Calculated properties

compound & space group & case & method & result \\
\hline
Pt$_{2}$S$_{6}$SeTeTi$_{2}$ & P1 & - & HSE06+D3(BJ) & electron effective mass m* 0.40 m_0 \\
NbSe$_{6}$Te$_{2}$W$_{3}$ & Pm & neutral Te-on-Se antisite defect (site 3 of 6), supercell size: 24 atoms, reference: pure elements & rVV10 & defect formation enthalpy ΔH$_{f}$ 0.68 eV \\